Computed values

* VZr15O32 (space group P1): r²SCAN+U frequency of the lowest-lying optic mode at the zone centre 86 cm-1
* Rh7Nb (space group Fm-3m): r2SCAN r2SCAN London penetration depth λ_L in the clean limit, including any SOC correction 35 nm, superconducting coherence length in the clean limit 2057 nm, λ⟨ω²⟩ (r2SCAN, with any SOC correction) 166 meV², ω_log (r2SCAN, with any SOC correction) 20.2 meV